Simulation summary

## ScNbO4(110) on top of Xe(110)
r2SCAN+rVV10 with HSE06 band edges results
valence offset (film less substrate): 0.149 eV
conduction offset (film less substrate): -1.68 eV

## Pm-3m SrTiO3(100) on P4/nmm Bi2OS2(001)
r2SCAN+rVV10 results
work of separation: 1.22 J/m²
shortest distance across: 2.61 Å
interface dipole: -0.247 eV

## Cu2ZnGeSe4(001) on top of HfSe3(001)
r2SCAN+rVV10 with HSE06 band edges results
valence offset (film less substrate): 0.319 eV
conduction offset (film less substrate): 0.288 eV

## R-3m KDyS2(0001) on Pm-3m BaSnO3(100), fit 3
r2SCAN+rVV10 with HSE06 band edges results
remark: 4f levels left out
valence offset (film less substrate): 2.09 eV
conduction offset (film less substrate): 2.66 eV

## Ag(110)/BaMg2P2(10-11), coincidence cell 3
r2SCAN+rVV10 results
shortest distance across: 2.51 Å
interface dipole: 1.52 eV

## Si0.09375Ge0.90625/Hg0.1875Zn0.8125S0.6875Se0.125Te0.1875 on GaAs(110)
HSE06 + spin-orbit coupling results
remark: this method failed a lab check: barrier for electrons
electron barrier from the first layer into the second: -0.227 eV

## Sr2GeSe4(010)/t-HfO2(100), coincidence cell 2
r2SCAN+rVV10 results
work of separation: 0.809 J/m²
shortest distance across: 2.38 Å
interface dipole: -0.413 eV

## bilayer with PtSeTe on top of WSe2
r2SCAN+rVV10 with HSE06 band edges results
remark: this method failed a lab check: barrier for holes
hole barrier from the lower sheet into the upper: -0.392 eV

## I4/mcm CuAl2(110) on P63/mmc AuSn(10-11)
r2SCAN+rVV10 results
work of separation: 1.92 J/m²
shortest distance across: 2.48 Å
contact potential: -0.208 eV

## Ia-3 La2O3(110) on I-42d CdSiAs2(110)
r2SCAN+rVV10 with HSE06 band edges results
valence offset (film less substrate): -2.68 eV
conduction offset (film less substrate): 0.781 eV

## P42/mnm RuO2(110) on Immm Rb2PtS2(011)
r2SCAN+rVV10 results
shortest distance across: 2.56 Å
interface dipole: 2.79 eV

## HfSe2 on MgPSe3
r2SCAN+rVV10 with HSE06 band edges results
electron barrier from the lower sheet into the upper: -1.17 eV